{"compound": "bare (111)-oriented rhodium surface", "system": "surface Rh atom (bonded to 9 Rh, and to Br of the adsorbate; level with the adsorbate-free surface's top heavy atom; one of 4 alike) beside intact adsorbed TiBr4, coverage 1.01 per nm²", "method": "r2SCAN on r2SCAN+rVV10 geometries", "remark": "partly dissociated, with a bond stretched by over 18%", "ground-state QTAIM charge of Rh [e]": 0.02, "net Bader charge of the core-ionized rhodium atom, core-hole charge included [e]": -0.09, "initial-state Rh 3d5/2 CLS range over like atoms (max − min) [eV]": 0.06}